Computed values

BeZnGe2As4 (space group I-4) by r2SCAN+rVV10 → enthalpy of formation -0.2 eV/atom
ScHfN₂ (space group No. 166) by r2SCAN meta-GGA → density 9.11 g/cm³, energy relative to competing phases -4 meV atom⁻¹, E_coh 7.13 eV/atom, electronic density of states at the Fermi level N(E_F) 0.22 per eV per atom
MgZn2Se3 (space group Cc) by the study of doping limits (r2SCAN, against HSE06's band edges) → n-type Fermi-level pinning position below the conduction band edge -0.11 eV, p-type doping limit above the VBM -0.15 eV
Nb₇RhGa₂₄ (space group No. 123) by r2SCAN meta-GGA → G 82 GPa, modulus of elasticity in tension 204 GPa
Zr₇TiV₁₆O₅₆ (space group No. 148) by PBE0 → mean atomic volume 17 Å3/atom
Li2BeSiO4 (space group C2221), start: r²SCAN by GW (G0W0 from r2SCAN) → calculated band gap 9.4 eV
Ti₃AlB₄ (space group No. 187) by DFT (PBEsol) → bulk modulus 191 GPa
ZrCuSiAs-type LaMnAsO (space group No. 129) by HSE06 hybrid DFT → calculated band gap 1.7 eV; vs observed: band gap 1.0 eV (approximate)
V₂Ru (112) surface (space group No. 139) by r2SCAN meta-GGA → surface energy 3.3 J/m^2
Y₂Ge₅ (space group No. 59), Al in dilute solid solution by r2SCAN meta-GGA → Al solution energy E_sol 0.16 eV, Al dissolution enthalpy under solute-saturated conditions 0.35 eV, misfit volume of Al 1.9 Å3
LiNO₂·H₂O (space group No. 14) by HSE06 hybrid DFT → calculated direct gap E_g^dir 4.81 eV
La2Y3Ru2 (space group C2/c) by r2SCAN meta-GGA → enthalpy of formation -0.3 eV/atom
HoThNi₂ (space group No. 38) by r2SCAN meta-GGA → mean atomic volume 20 Å3/atom
Zn₂Sn₂SbP₃ (space group No. 5) by r2SCAN+rVV10 → lowest antisite pair formation energy 0.68 eV
Ta₅W₃ (103) surface (space group No. 123) by r2SCAN meta-GGA → surface energy 3.1 J/m^2
Y₄Cu₂AuSb₈ (space group No. 115) by r2SCAN+rVV10 → enthalpy of formation -0.8 eV/atom